Task: estimate the PBE0-D3(BJ)//ωB97X-D3(BJ) result for the C₂F⁻ + F dissociation channel of electron attachment to an isolated C₂F₂ molecule (parent molecule: difluoroacetylene) (remark: not checked against measurements).
Answer: thermochemical threshold energy at 0 K 2.33 eV

Q: What does B2GP-PLYP-D3(BJ)//ωB97X-D3(BJ) give for the gas-phase dissociative ionization e⁻ + HfOBr2 → HfOBr⁺ + Br + 2 e⁻ (remark: not checked against measurements)?
A: The thermochemical threshold energy at 0 K is 11.91 eV.

Task: estimate the B2GP-PLYP-D3(BJ)//ωB97X-D3(BJ) result for the gas-phase ion-pair formation e⁻ + GaMeBr → GaMe⁺ + Br⁻ + e⁻ (remark: not checked against measurements).
Answer: thermochemical threshold energy at 0 K 6.92 eV

Task: estimate the B2GP-PLYP-D3(BJ)//ωB97X-D3(BJ) result for the WOF⁻ + O dissociation channel of electron attachment to an isolated WO₂F molecule (remark: not checked against measurements; a ground state's spin is unsure).
Answer: thermochemical threshold energy at 0 K 5.52 eV